Q: What does DFT (LDA) give for ScZrZn2 (space group Fm-3m)?
A: The V/N is 17.0 A^3/atom.

Q: What does MACE-MPA-0 (machine-learned potential) give for BeHg4SSe4 (space group R3m)?
A: The bulk modulus B0 is 47 GPa.

Q: What does DFT (PBEsol) give for Ga6SbAs5 (space group Cm)?
A: The bulk modulus B0 is 61 GPa.

Task: estimate the DFT (r2SCAN) result for ordered W0.125Mo0.875 (space group Cmmm).
Answer: density of states within about 0.2 eV of the Fermi energy 0.485 states/eV per atom

Task: estimate the hybrid DFT (HSE06) result for Co5Pt (space group Cmmm).
Answer: formation energy from the elements -0.30 eV atom⁻¹

Q: What does r²SCAN+D3(BJ) give for AuSCl (space group P-1)?
A: The lattice constant a is 5.262 angstrom, the cell length b is 5.430 angstrom, the lattice parameter c is 5.718 angstrom, the crystal density is 6.175 g/cc and the average nearest-neighbour interatomic distance is 2.239 angstrom.

Q: What does DFT (PBEsol) give for CaBiSe3 (space group C2/m)?
A: The mean high-frequency relative permittivity is 12.56 and the long-wavelength index of refraction (isotropic average) is 3.543.

Q: What does DFT (r2SCAN) give for NbCoSi (space group F-43m) (+3% uniaxial strain along [111])?
A: The V/N is 14.8 A^3/atom.